First-principles data

Q: What does ωB97M-V/SMD//B3LYP-D4 give for the wet-etch step in which aqueous F⁻ breaks the Ga-N bond of the GaN cluster model Ga(OH)2(H2O)-NHGa(OH)2(H2O) (3 further explicit waters, etchant at 1 mol/L, a path on which the metal first binds the new group) (remark: this method missed its lab check; includes the metal's uptake of water; the metal may hold too few waters; forms with a further bridge, which can be much lower, were left out)?
A: The Gibbs energy change ΔG for forming the prereaction complex from the separated reactants at 25 °C is 4.5 kJ mol⁻¹, the first transition-state free energy referenced to the reactants at infinite separation (gallium–fluorine bond formation, 25 °C) is 30.4 kJ mol⁻¹, the relative Gibbs energy ΔG of the intermediate (bond uncleaved, incoming non-water group bound to the metal, 25 °C, separated reactants as zero) is -14.6 kJ mol⁻¹, the ΔG(isolated reactants → transition state 2) for cleavage of the Ga–N bond at 25 °C is 38.3 kJ mol⁻¹ and the relative Gibbs energy of the post-reaction complex (25 °C, separated reactants as zero) is -22.6 kJ mol⁻¹.

Q: What does ωB97M-V/SMD//B3LYP-D4 give for the aqueous cleavage of the B-N bond of B(NH2)(OH)-NHB(NH2)2 (a cluster model of boron nitride) by HF with H3O⁺ (3 further explicit waters, etchant at 1 mol/L, its parts already together, associative path) (remark: this method missed its lab check)?
A: The Gibbs energy change ΔG for forming the prereaction complex from the separated reactants at 25 °C is -19.8 kJ mol⁻¹, the first transition-state free energy referenced to the reactants at infinite separation (boron–fluorine bond formation, 25 °C) is -17.4 kJ mol⁻¹, the Gibbs free energy of the first intermediate (adduct) relative to the separated reactants at 25 °C is -74.2 kJ mol⁻¹, the Gibbs energy ΔG at 25 °C of transition state 2 (3 hydrogen transfers) referenced to infinitely separated reactants is -25.2 kJ mol⁻¹, the Gibbs free energy change from the separated reactants to the second intermediate, an adduct, at 25 °C is -86.6 kJ mol⁻¹ and the relative Gibbs energy of the post-reaction complex (25 °C, separated reactants as zero) is -103.9 kJ mol⁻¹.

Q: What does LC-ωPBE-D3(BJ)/SMD//B3LYP-D4 give for the aqueous cleavage of the B-O bond of BF2-OSi(OH)3 (a cluster model of borosilicate glass) by acid hydrolysis with H3O⁺ (3 further explicit waters, etchant at 1 mol/L, associative path) (remark: this method missed its lab check; probably too high, as the hydronium must stay beside the bond)?
A: The Gibbs energy change ΔG for forming the prereaction complex from the separated reactants at 25 °C is 33.9 kJ mol⁻¹, the ΔG‡(TS1) vs. separated reactants (B–O formation + H transfer, 25 °C) is 34.7 kJ mol⁻¹, the Gibbs free energy of the first intermediate (adduct) relative to the separated reactants at 25 °C is 3.8 kJ mol⁻¹, the Gibbs free energy change from the separated reactants to the second intermediate, an adduct, at 25 °C is 11.4 kJ mol⁻¹ and the relative Gibbs energy of the post-reaction complex (25 °C, separated reactants as zero) is 11.8 kJ mol⁻¹.

Q: What does ωB97M-V/C-PCM//B3LYP-D4 give for Si-N bond breaking in silicon nitride (modeled by the cluster Si(NH2)3-N(SiH3)2) by an aqueous etchant of HF plus HCl (3 further explicit waters, etchant at 1 mol/L, its parts already together, associative path) (remark: this method missed its lab check)?
A: The Gibbs energy change ΔG for forming the prereaction complex from the separated reactants at 25 °C is -35.3 kJ mol⁻¹, the first transition-state free energy referenced to the reactants at infinite separation (silicon–oxygen bond formation, 25 °C) is -21.0 kJ mol⁻¹, the Gibbs free energy of the first intermediate (adduct) relative to the separated reactants at 25 °C is -36.7 kJ mol⁻¹, the Gibbs energy ΔG at 25 °C of transition state 2 (2 hydrogen transfers) referenced to infinitely separated reactants is -35.8 kJ mol⁻¹, the Gibbs free energy change from the separated reactants to the second intermediate, an adduct, at 25 °C is -93.0 kJ mol⁻¹ and the Gibbs energy of the third reaction intermediate (adduct) minus the summed Gibbs energies of the individual reactants at 25 °C is -76.4 kJ mol⁻¹.

Task: estimate the PBE0-D3(BJ)/SMD//B3LYP-D4 result for the aqueous wet-etch step in which water, with help from NH3, breaks the Si-C bond of the low-k OSG model Si(OSiH3)3-CH3 (3 further explicit waters, etchant at 1 mol/L, associative path) (remark: this method missed its lab check).
Answer: Gibbs energy change ΔG for forming the prereaction complex from the separated reactants at 25 °C 32.3 kJ mol⁻¹, ΔG‡(TS1) vs. separated reactants (Si–O formation + H transfer, 25 °C) 69.9 kJ mol⁻¹, free energy ΔG of the reaction intermediate referenced to infinitely separated reactants (adduct, 25 °C) 59.3 kJ mol⁻¹, Gibbs free energy of TS2 (Si–C bond cleavage with H transfer) relative to the separated reactants at 25 °C 166.7 kJ mol⁻¹ and relative Gibbs energy of the post-reaction complex (25 °C, separated reactants as zero) -69.7 kJ mol⁻¹

Task: estimate the ωB97M-V/SMD//B3LYP-D4 result for the HF2⁻-induced splitting of the Si–Si linkage in Si(SiH3)F2-SiH3 (a molecular model of silicon) in water with NH4⁺ present (3 further explicit waters, etchant at 1 mol/L, its parts already together, associative path) (remark: this method missed its lab check).
Answer: Gibbs energy change ΔG for forming the prereaction complex from the separated reactants at 25 °C 18.3 kJ mol⁻¹, first transition-state free energy referenced to the reactants at infinite separation (silicon–fluorine bond formation, 25 °C) 19.2 kJ mol⁻¹, Gibbs free energy of the first intermediate (adduct) relative to the separated reactants at 25 °C 1.0 kJ mol⁻¹, Gibbs free energy of the second intermediate (bond cleaved, new group on the central atom) relative to the separated reactants at 25 °C 53.0 kJ mol⁻¹, ΔG(INT3) vs. separated reactants (bond broken, new group on the center, 25 °C) 36.6 kJ mol⁻¹ and relative Gibbs energy of the post-reaction complex (25 °C, separated reactants as zero) -135.8 kJ mol⁻¹

Q: What does PBE0-D3(BJ)/SMD//B3LYP-D4 give for the aqueous cleavage of the Si-N bond of Si(NH2)3-N(SiH3)2 (a cluster model of silicon nitride) by water (helped by NH4⁺) (3 further explicit waters, etchant at 1 mol/L, associative path) (remark: this method missed its lab check)?
A: The Gibbs energy change ΔG for forming the prereaction complex from the separated reactants at 25 °C is 6.0 kJ mol⁻¹, the ΔG‡(TS1) vs. separated reactants (Si–O formation + H transfer, 25 °C) is 40.6 kJ mol⁻¹, the Gibbs free energy of the first intermediate (adduct) relative to the separated reactants at 25 °C is -7.0 kJ mol⁻¹, the Gibbs free energy of the second transition state (H transfer) relative to the separated reactants at 25 °C is -5.2 kJ mol⁻¹, the Gibbs free energy change from the separated reactants to the second intermediate, an adduct, at 25 °C is -32.8 kJ mol⁻¹ and the ΔG‡ for Si-O bond formation via TS3 measured from the separated reactants at 25 °C is 21.1 kJ mol⁻¹.

Task: estimate the r2SCAN-D4/SMD//B3LYP-D4 result for aqueous-phase Si–N bond cleavage by H2O in the silicon nitride model cluster Si(NH2)2(OH)-NH2 (3 further explicit waters, in pure water, associative path) (remark: this method missed its lab check).
Answer: Gibbs energy change ΔG for forming the prereaction complex from the separated reactants at 25 °C 3.1 kJ mol⁻¹, free energy of TS1 with respect to the isolated reactants at 25 °C (Si–O formation with 2 H transfers) 39.0 kJ mol⁻¹, free energy ΔG of the reaction intermediate referenced to infinitely separated reactants (adduct, 25 °C) -15.9 kJ mol⁻¹, ΔG(isolated reactants → transition state 2) for cleavage of the Si–N bond at 25 °C -8.4 kJ mol⁻¹ and relative Gibbs energy of the post-reaction complex (25 °C, separated reactants as zero) -78.1 kJ mol⁻¹

Task: estimate the ωB97M-V/SMD//B3LYP-D4 result for the aqueous oxidation of the Si-Si bond of SiH2-SiH2 in the ring SiH2(SiH2)5 (a cluster model of amorphous silicon) by HO2⁻ (3 further explicit waters, etchant at 1 mol/L, multistep oxidation) (remark: this method missed its lab check).
Answer: Gibbs energy change ΔG for forming the prereaction complex from the separated reactants at 25 °C 25.2 kJ mol⁻¹, first transition-state free energy referenced to the reactants at infinite separation (silicon–oxygen bond formation, 25 °C) 32.9 kJ mol⁻¹, free energy ΔG of the reaction intermediate referenced to infinitely separated reactants (adduct, 25 °C) 15.2 kJ mol⁻¹, TS2 free energy relative to the sum of the isolated reactants (Si-O forms as Si-Si and O-O break with H transfer, T = 25 °C) 48.1 kJ mol⁻¹ and relative Gibbs energy of the post-reaction complex (25 °C, separated reactants as zero) -481.5 kJ mol⁻¹

Q: What does r2SCAN-D4/SMD//B3LYP-D4 give for Si–N bond cleavage by aqueous HF2⁻ in the silicon nitride cluster model Si(NHSiH3)2(NH2)-NHSiH3 (3 further explicit waters, etchant at 1 mol/L, associative path) (remark: this method missed its lab check)?
A: The Gibbs energy change ΔG for forming the prereaction complex from the separated reactants at 25 °C is 10.3 kJ mol⁻¹, the first transition-state free energy referenced to the reactants at infinite separation (silicon–fluorine bond formation, 25 °C) is 26.8 kJ mol⁻¹, the Gibbs free energy of the first intermediate (adduct) relative to the separated reactants at 25 °C is -39.9 kJ mol⁻¹, the Gibbs energy ΔG at 25 °C of transition state 2 (2 hydrogen transfers) referenced to infinitely separated reactants is 28.3 kJ mol⁻¹, the Gibbs free energy change from the separated reactants to the second intermediate, an adduct, at 25 °C is 30.2 kJ mol⁻¹ and the Gibbs energy of the third reaction intermediate (adduct) minus the summed Gibbs energies of the individual reactants at 25 °C is 3.2 kJ mol⁻¹.

Q: What does ωB97M-V/SMD//B3LYP-D4 give for aqueous-phase Si–N bond breaking by HCl in silicon nitride modeled by the Si(OH)3-N(SiH3)2 cluster (3 further explicit waters, etchant at 1 mol/L, its parts already together, direct path with no adduct) (remark: this method missed its lab check)?
A: The Gibbs energy change ΔG for forming the prereaction complex from the separated reactants at 25 °C is 15.0 kJ mol⁻¹, the Gibbs energy of activation Δ‡G at 25 °C referenced to the separated reactants (Si–Cl bond making, Si–N bond breaking) is 55.0 kJ mol⁻¹ and the relative Gibbs energy of the post-reaction complex (25 °C, separated reactants as zero) is 21.4 kJ mol⁻¹.

Q: What does LC-ωPBE-D3(BJ)/SMD//B3LYP-D4 give for H3PO4 attack on a Si(OSiH3)(OH)2-OH cluster representing SiO2 with Si–O bond rupture in aqueous medium (3 further explicit waters, etchant at 1 mol/L, associative path) (remark: this method missed its lab check)?
A: The Gibbs energy change ΔG for forming the prereaction complex from the separated reactants at 25 °C is 19.0 kJ mol⁻¹, the ΔG‡(TS1) vs. separated reactants (Si–O formation + H transfer, 25 °C) is 48.9 kJ mol⁻¹, the free energy ΔG of the reaction intermediate referenced to infinitely separated reactants (adduct, 25 °C) is 49.2 kJ mol⁻¹, the ΔG(isolated reactants → transition state 2) for cleavage of the Si–O bond at 25 °C is 54.8 kJ mol⁻¹ and the relative Gibbs energy of the post-reaction complex (25 °C, separated reactants as zero) is 7.1 kJ mol⁻¹.

Q: What does ωB97M-V/C-PCM//B3LYP-D4 give for the aqueous cleavage of the Si-H bond of SiH(GeH3)F-H (a cluster model of SiGe) by water (3 further explicit waters, in pure water, associative path) (remark: this method missed its lab check)?
A: The Gibbs energy change ΔG for forming the prereaction complex from the separated reactants at 25 °C is 20.8 kJ mol⁻¹, the free energy of TS1 with respect to the isolated reactants at 25 °C (Si–O formation with 2 H transfers) is 76.2 kJ mol⁻¹, the free energy ΔG of the reaction intermediate referenced to infinitely separated reactants (adduct, 25 °C) is 74.0 kJ mol⁻¹, the Gibbs free energy of TS2 (Si–H bond cleavage with H transfer) relative to the separated reactants at 25 °C is 81.7 kJ mol⁻¹ and the relative Gibbs energy of the post-reaction complex (25 °C, separated reactants as zero) is -60.6 kJ mol⁻¹.

Q: What does r2SCAN-D4/SMD//B3LYP-D4 give for the aqueous Si etch reaction in which water assisted by NH2(CH2)2NH2 splits the Si-Si bond of the model cluster Si(SiH3)2(OH)-SiH3 (3 further explicit waters, etchant at 1 mol/L, associative path) (remark: this method missed its lab check)?
A: The Gibbs energy change ΔG for forming the prereaction complex from the separated reactants at 25 °C is -6.2 kJ mol⁻¹, the ΔG‡(TS1) vs. separated reactants (Si–O formation + H transfer, 25 °C) is 36.4 kJ mol⁻¹, the Gibbs free energy of the first intermediate (adduct) relative to the separated reactants at 25 °C is 25.3 kJ mol⁻¹, the ΔG‡ measured from the separated reactants at 25 °C (TS2: Si–Si scission and H transfer) is 31.3 kJ mol⁻¹, the Gibbs free energy of the second intermediate (bond cleaved, new group on the central atom) relative to the separated reactants at 25 °C is 16.3 kJ mol⁻¹ and the Gibbs free energy of TS3 (H transfer) relative to the separated reactants at 25 °C is 13.8 kJ mol⁻¹.

Task: estimate the ωB97M-V/C-PCM//B3LYP-D4 result for Ga-O bond scission by aqueous HF2⁻ in Ga(OH)2(H2O)-OSi(OH)3 (a model cluster for Ga silicate) (3 further explicit waters, etchant at 1 mol/L, a path on which the metal first binds the new group) (remark: this method missed its lab check; includes the metal's uptake of water; the metal may hold too few waters; forms with a further bridge, which can be much lower, were left out).
Answer: Gibbs energy change ΔG for forming the prereaction complex from the separated reactants at 25 °C -13.3 kJ mol⁻¹, ΔG‡(TS1) vs. separated reactants (Ga–F formation + H transfer, 25 °C) 4.8 kJ mol⁻¹, G(first intermediate) − G(separated reactants) at 25 °C (intermediate with the bond intact and a new non-water group on the metal) -43.7 kJ mol⁻¹, ΔG‡(TS2) with respect to the separated reactants for Ga–F bond formation at 25 °C -7.6 kJ mol⁻¹, ΔG(IM2) relative to isolated reactants (bond unbroken, new metal-bound group other than H₂O, T = 25 °C) -57.0 kJ mol⁻¹ and Gibbs free energy of TS3 (H transfer) relative to the separated reactants at 25 °C -20.5 kJ mol⁻¹

Q: What does PBE0-D3(BJ)/SMD//B3LYP-D4 give for Si(OSiH3)F2-OSiH3 + NH4⁺/F⁻ (aqueous Si–O cleavage, SiO2 cluster model) (3 further explicit waters, etchant at 1 mol/L, its parts already together, associative path) (remark: this method missed its lab check)?
A: The Gibbs energy change ΔG for forming the prereaction complex from the separated reactants at 25 °C is 23.2 kJ mol⁻¹, the Gibbs free energy of the first intermediate (adduct) relative to the separated reactants at 25 °C is 0.7 kJ mol⁻¹, the ΔG‡(TS2) with respect to the separated reactants for Si–O bond formation at 25 °C is 31.9 kJ mol⁻¹, the Gibbs free energy change from the separated reactants to the second intermediate, an adduct, at 25 °C is 20.2 kJ mol⁻¹, the G_rel of the 3rd TS (3 H transfers, T = 25 °C, separated reactants as reference) is 48.9 kJ mol⁻¹ and the Gibbs energy of the third reaction intermediate (adduct) minus the summed Gibbs energies of the individual reactants at 25 °C is 41.2 kJ mol⁻¹.